Simulation summary

crystal, space group, system, theory, electronic DOS in a window of about ±0.4 eV centered on the Fermi energy [states/eV per atom]
1T-NbSe2, -, "Re on the Nb site (Re_Nb), 1 in 9", optB88-vdW, 0.421
Hf3ZrS7Te, "P3m1, trigonal", "Se on the S site (Se_S) (site 4 of 7), 1 in 28", HSE06+D3(BJ), 0.125